Task: estimate the r²SCAN+rVV10 result for EtNH2 adsorbed on α-quartz SiO2(0001) with 9.7 geminal silanols per nm² (associative (non-dissociative) adsorption at 0.70 nm⁻²) (remark: this method missed its lab check).
Answer: E$_{ads}$ (negative for stable adsorption) -0.80 eV

Q: What does CCSD(T)//ωB97X-D3(BJ) give for the gas-phase dissociation ZrHF3 → ZrHF2 + F (remark: not checked against measurements)?
A: The BDE at 0 K is 6.88 eV.

Q: What does r²SCAN+rVV10 give for a short-circuited Mo(111)/Hf$_{0.5}$Zr$_{0.5}$O$_2$(111)/Mo(111) capacitor with the film in the ferroelectric Pca2_1 phase (6 cation planes thick, ordered alloy, bcc Mo strained to fit the film, abrupt single-domain model, polarization counted from cubic fluorite, at the interface that the polarization points away from) (remark: not checked against measurements; the electrode is strained by up to 7.2%)?
A: The 2D density of O(film)···Mo(electrode) close contacts is 15.5 per nm², the d$_{min}$(O_film–Mo_electrode) is 2.09 Å, the average O–Mo contact length (O in the film, Mo in the electrode) is 2.23 Å, the 2D density of Hf(film)···Mo(electrode) close contacts is 15.5 per nm², the d$_{min}$(Hf_film–Mo_electrode) is 2.93 Å and the average Hf–Mo contact length (Hf in the film, Mo in the electrode) is 3.54 Å.

Task: estimate the r²SCAN result for a Ga atom (bonded to 5 O; 3.98 Å from the defect) at interstitial H (charge +1; as a hydroxyl; nearest metals Ga at 2.4 Å, In at 2.7 Å, Ga at 3.0 Å, Ga at 3.0 Å and In at 3.1 Å) in amorphous indium-gallium oxide (1:1 In:Ga) (remark: such values missed their lab check; a learned potential made the glass).
Answer: gallium-71 quadrupolar coupling C_Q 15.7 MHz and EFG asymmetry parameter η 0.38

Task: estimate the transition-state theory on HSE06-D3(BJ)//r²SCAN+rVV10 result for the reaction Ge2H6(g) + H* → GeH3* + GeH4(g) (exchange with a surface group; the molecule's Ge atom gives one of its own H atoms to the leaving group, and takes the surface's) at a surface Si atom at a step's edge on H/Si(001)-(2×1) with unrebonded SB-type steps (cell cross-section 4.73 nm² parallel to the surface) (remark: not checked against measurements).
Answer: lg(k/s⁻¹), adsorbed state → TS, at 800 °C 6.1 and lg(k/s⁻¹), adsorbed state → TS, at 1000 °C 7.2

Task: estimate the LAK on r²SCAN geometries result for an O atom (bonded to 1 In, 1 Ga and 1 Zn; 3.35 Å from the defect) at interstitial H (charge +1; as a hydroxyl; nearest metals In at 2.6 Å, Ga at 2.6 Å, In at 3.0 Å, Ga at 3.0 Å and Zn at 3.5 Å) in amorphous InGaZnO4 of low density (5.53 g/cm³) (remark: such values missed their lab check; a learned potential made the glass; includes a lasting rearrangement of the glass).
Answer: nuclear quadrupole coupling constant C_Q of ¹⁷O 3.03 MHz

Task: estimate the ωB97X-D3(BJ) result for the gas-phase abstraction WCl6 + SiH3 → WCl5 + SiH3Cl.
Answer: 298 K reaction entropy at 1 bar 25.0 J/(mol K) and reaction zero-point energy change ΔE$_{ZPE}$ 9.2 kJ mol⁻¹

Task: estimate the rev-vdW-DF2 result for an adlayer of CH3O on Si-terminated HfSi(210) (axes b < c < a) (1.07 nm² cell) (remark: not checked against measurements; the surface itself rearranges; at best metastable in rev-vdW-DF2; may be far too high, as forms that rebuild the surface were set aside).
Answer: adlayer energy of formation normalized per adsorbate, 12.2 adsorbates per nm², reference gases CH$_4$, H$_2$O and H$_2$ 0.52 eV